DFT results

crystal & case & theory & closest ruthenium–oxygen distance, charge state +4 [Å] & closest ruthenium–oxygen distance, charge state +3 [Å] & closest ruthenium–oxygen distance, charge state +2 [Å] & closest ruthenium–oxygen distance, charge state +1 [Å] & closest ruthenium–oxygen distance, charge state 0 [Å] & closest ruthenium–oxygen distance, charge state -2 [Å] \\
\hline
zircon-type HfO4Si & Ru_i center & DFT-r2SCAN & 1.97 & 2.01 & 2.05 & 2.06 & 2.03 & 2.07 \\